Computed values

1. Rh₄BiP₃S₄ (space group P1), P1 order with 42% unlike pairs: PET-OMAD-S+D3(BJ) (machine-learned potential) heat of formation -0.76 eV atom⁻¹
2. Hf3TiO2 (space group C2/m): PBEsol heat of formation -1.82 eV atom⁻¹
3. Ta2Re2S7Te (space group P3m1): rev-vdW-DF2 heat of formation -0.72 eV atom⁻¹
4. ordered BaHf₀.₇₅Ti₀.₂₅O₃ (space group Amm2): r2SCAN heat of formation -3.68 eV atom⁻¹
5. YIn₄ (space group P2₁/m): optB86b-vdW (remark: doubtful: it includes the strain energy of another functional's geometry) heat of formation -0.31 eV atom⁻¹
6. CoP2 (space group Pa-3): r2SCAN heat of formation -0.28 eV atom⁻¹
7. AuGaSTe (space group P3m1): LDA (remark: doubtful: it includes the strain energy of another functional's geometry) heat of formation -0.10 eV atom⁻¹
8. In₂AlS₄ (space group I-4): PBEsol heat of formation -0.63 eV atom⁻¹
9. TiRhPdGa (space group F-43m): RPA@PBEsol (remark: doubtful: it includes the strain energy of another functional's geometry) heat of formation -0.76 eV atom⁻¹
10. Y2AlCo3 (space group R-3m): PET-OMat-S (machine-learned potential) heat of formation -0.30 eV atom⁻¹
11. cesium dibromoiodate(I) (CsIBr₂) (space group P6₃/mmc): WC heat of formation -1.29 eV atom⁻¹
12. Mn₂FePtPd₂ (space group P4mm): PBEsol (remark: not the ground state) heat of formation -0.10 eV atom⁻¹
13. Ba₆Zn₂CdIn₃ (space group Immm): HSE06 heat of formation -0.33 eV atom⁻¹
14. HfSnPt₂S₈ (space group C2/m): PBEsol heat of formation -0.67 eV atom⁻¹
15. Au₂GeO₃ (space group Imm2): HSE06 heat of formation -0.47 eV atom⁻¹
16. PdAuAg₂Si₆ (space group P2): SCAN (remark: doubtful: it includes the strain energy of another functional's geometry) heat of formation 0.17 eV atom⁻¹
17. Fe₁₀SnPb (space group C2/m): mBEEF (remark: doubtful: it includes the strain energy of another functional's geometry) heat of formation 0.06 eV atom⁻¹
18. ordered TiSe₁.₂Te₀.₈ (space group P-3m1): rVV10 heat of formation -0.90 eV atom⁻¹
19. NbCo₂Ge (space group Fm-3m): PBEsol heat of formation -0.26 eV atom⁻¹
20. NiIrSn₈ (space group C222): SevenNet-0 (machine-learned potential) heat of formation -0.19 eV atom⁻¹
21. HfRuSi (space group Pnma): PBEsol heat of formation -0.95 eV atom⁻¹
22. Li₂Al₂GeO₆ (space group C2/m): PBEsol heat of formation -2.50 eV atom⁻¹
23. HfPt₂Se₃Te₃ (space group Cm): PET-OMat-S (machine-learned potential) (remark: doubtful: it includes the strain energy of another functional's geometry) heat of formation -0.55 eV atom⁻¹
24. MnRhAgSn (space group F-43m): MS1 heat of formation -0.23 eV atom⁻¹
25. VMo₂C₂ (space group R-3m): r2SCAN heat of formation -0.30 eV atom⁻¹
26. Mg₂CdSnO₄ (space group Imm2): HSE06 (remark: doubtful: it includes the strain energy of another functional's geometry) heat of formation -1.67 eV atom⁻¹
27. BeNa₂GeS₄ (space group I-4): r2SCAN heat of formation -1.05 eV atom⁻¹
28. lutetium monobismuthide (LuBi) (space group Pm-3m): PBEsol heat of formation -0.50 eV atom⁻¹
29. strontium hexafluoroplumbate(IV) (SrPbF₆) (space group R-3): PBEsol+D3(BJ) (remark: doubtful: it includes the strain energy of another functional's geometry) heat of formation -2.71 eV atom⁻¹
30. Ti₅Ag₃Ga₂ (space group P3m1): r2SCAN heat of formation -0.03 eV atom⁻¹
31. LiUFe4Sb4 (space group Cmmm): PBEsol heat of formation 0.04 eV atom⁻¹
32. La₆MoO₁₂ (space group R-3): HSE06 heat of formation -3.27 eV atom⁻¹